DFT results

With RPBE//r2SCAN+rVV10, we obtain for the reaction O-SnBr3* + H2O → O-SnBr2(OH)* + HBr (co-reactant's ligand exchange; following O-H* + SnBr4 → O-SnBr3* + HBr; the grafted Sn is bonded to one O of the surface) on (101) face of α-cristobalite (SiO<sub>2</sub>) bearing 4.9 single silanols (≡Si–OH) per square nanometre (simulation box cross-sectional area: 1.63 nm2) (remark: not checked against measurements) an adsorption energy before reaction (negative if bound) of -0.33 eV, a reaction energy (from the separated reactants to the separated products) of 0.56 eV, a reaction energy (from the separated reactants to the adsorbed products, before desorption) of 0.51 eV and a desorption energy of the gaseous product of 0.05 eV.